Computed values

compound & symmetry & case & method & remark & quadrupole coupling constant e²qQ/h of ⁷⁵As [MHz] & net spin within the atom's Voronoi cell [electrons] \\
\hline
zinc-blende GaAs & F-43m & vacancy of As next to interstitial H, charge -1, spin 1/2, about C1 symmetry, nucleus: As with 4 Ga at 2.44 to 2.49 Å, 2.49 Å from the atom with the most spin & DD-PBE0 on HSE06 geometries & this charge is never the stable one & -21.4 & 0.076 \\